DFT results

Task: estimate the r2SCAN+SOC result for La2YSn (P4/mmm).
Answer: near-Fermi-level density of states (DOS, window half-width ≈ 0.2 eV) 1.177 states/eV per atom and average band velocity magnitude at EF 3.199 10⁵ m/s

Q: What does AM05 give for Nb4WMo intermetallic (P-3m1)?
A: The near-Fermi-level density of states (DOS, window half-width ≈ 0.2 eV) is 0.967 states/eV per atom.

Task: estimate the rSCAN result for the niobium tungsten boride Nb2WB6 (R-3m).
Answer: near-Fermi-level density of states (DOS, window half-width ≈ 0.2 eV) 0.396 states/eV per atom

Q: What does LDA give for HfTi3 (Cmcm)?
A: The near-Fermi-level density of states (DOS, window half-width ≈ 0.2 eV) is 1.212 states/eV per atom.

Q: What does r2SCAN give for PtAg5 intermetallic (P4/mmm)?
A: The near-Fermi-level density of states (DOS, window half-width ≈ 0.2 eV) is 0.310 states/eV per atom, the unscreened plasma energy averaged over polarisation directions is 7.446 eV, the ωp (basal plane) is 7.746 eV, the c-axis unscreened plasma energy is 6.806 eV, the ⟨ρλ⟩ (orientational average) is 9.976 10⁻¹⁶ Ω m² and the ρλ figure of merit for basal-plane transport is 8.928 10⁻¹⁶ Ω m².

Q: What does LAK give for In2Al2PSb3 (R3m) (biaxial ε∥ = -3%, (0001) plane)?
A: The near-Fermi-level density of states (DOS, window half-width ≈ 0.2 eV) is 0.026 states/eV per atom.

Q: What does HSE06 give for FeCd2Ag intermetallic (P4/mmm) (biaxial ε∥ = +2%, (001) plane)?
A: The near-Fermi-level density of states (DOS, window half-width ≈ 0.2 eV) is 0.332 states/eV per atom, the spin polarisation near the Fermi level is -32.85 % and the maximum spin magnetic moment on a single atom is 3.401 Bohr magnetons.

Q: What does r2SCAN give for Zr2C (dizirconium carbide) (P-3m1) (constrained to the Nb2C lattice)?
A: The near-Fermi-level density of states (DOS, window half-width ≈ 0.2 eV) is 0.650 states/eV per atom and the average band velocity magnitude at EF is 3.372 10⁵ m/s.

Q: What does rev-vdW-DF2 give for B11 TiAu (uniaxial [001] strain of +2.4%, laterally clamped)?
A: The near-Fermi-level density of states (DOS, window half-width ≈ 0.2 eV) is 0.541 states/eV per atom, the average band velocity magnitude at EF is 4.225 10⁵ m/s, the ΔE vs. the undeformed cell is 6.245 meV/atom and the σ (uniaxial, tension positive) is 4.658 GPa.

Task: estimate the PBEsol result for the lanthanum palladium manganese germanide LaPdMnGe2 (I-4m2) (pressure: 5 GPa).
Answer: near-Fermi-level density of states (DOS, window half-width ≈ 0.2 eV) 0.544 states/eV per atom, spin polarisation near the Fermi level -0.87 % and maximum spin magnetic moment on a single atom 3.243 Bohr magnetons

Task: estimate the optB88-vdW result for LaPt4Zn intermetallic (P-6m2).
Answer: near-Fermi-level density of states (DOS, window half-width ≈ 0.2 eV) 0.657 states/eV per atom

Q: What does HISS+SOC give for the gold boride AuB4 (R-3m)?
A: The near-Fermi-level density of states (DOS, window half-width ≈ 0.2 eV) is 0.189 states/eV per atom.

Task: estimate the rev-vdW-DF2 result for AgSbSe (Pmn21).
Answer: near-Fermi-level density of states (DOS, window half-width ≈ 0.2 eV) 0.347 states/eV per atom

Q: What does LDA give for D022 VNi3?
A: The near-Fermi-level density of states (DOS, window half-width ≈ 0.2 eV) is 0.642 states/eV per atom and the average band velocity magnitude at EF is 2.816 10⁵ m/s.

Q: What does r2SCAN give for H2Hg2O3 (P-3m1) (constrained to the H2Cd2O3 lattice)?
A: The near-Fermi-level density of states (DOS, window half-width ≈ 0.2 eV) is 0.187 states/eV per atom.

Task: estimate the PBEsol result for Au4AgSn3 (Pmm2) (-1% uniaxial strain along [001]).
Answer: near-Fermi-level density of states (DOS, window half-width ≈ 0.2 eV) 0.384 states/eV per atom

Q: What does PBEsol give for β-nickel monoaluminide (+6.75% shear, axes [001] and [110])?
A: The near-Fermi-level density of states (DOS, window half-width ≈ 0.2 eV) is 0.412 states/eV per atom, the average band velocity magnitude at EF is 7.095 10⁵ m/s, the ΔE vs. the undeformed cell is 22.41 meV/atom and the shear component of the stress tensor is 8.909 GPa.

Q: What does LDA give for WCuAl2 intermetallic (I4/mmm)?
A: The near-Fermi-level density of states (DOS, window half-width ≈ 0.2 eV) is 0.899 states/eV per atom and the average band velocity magnitude at EF is 2.439 10⁵ m/s.

Task: estimate the HSE03 result for CoAuSn4 intermetallic (P4/mmm).
Answer: near-Fermi-level density of states (DOS, window half-width ≈ 0.2 eV) 0.466 states/eV per atom

Task: estimate the PBEsol+SOC result for full-Heusler ScPd2Sn (uniaxially strained by +3% along [001]).
Answer: near-Fermi-level density of states (DOS, window half-width ≈ 0.2 eV) 0.495 states/eV per atom and average band velocity magnitude at EF 4.730 10⁵ m/s

Task: estimate the AM05 result for Ti2ZnN MAX phase (uniaxially strained by +2.4% along [1-100]).
Answer: near-Fermi-level density of states (DOS, window half-width ≈ 0.2 eV) 0.528 states/eV per atom, ΔE vs. the undeformed cell 5.748 meV/atom and σ (uniaxial, tension positive) 6.205 GPa

Task: estimate the r2SCAN result for CaMnCoP2 (I-4m2).
Answer: near-Fermi-level density of states (DOS, window half-width ≈ 0.2 eV) 0.381 states/eV per atom, G_VRH 76.83 GPa, E_VRH 179.8 GPa, stiffness matrix element C11 288.2 GPa, stiffness matrix element C12 75.09 GPa and stiffness matrix element C13 51.31 GPa

Task: estimate the vdW-DF-cx result for the strontium magnesium zinc nitride SrMgZnN2 (I4mm).
Answer: near-Fermi-level density of states (DOS, window half-width ≈ 0.2 eV) 0.052 states/eV per atom

Q: What does r2SCAN+SOC give for BaAu2InS4 (I222)?
A: The near-Fermi-level density of states (DOS, window half-width ≈ 0.2 eV) is 0.327 states/eV per atom.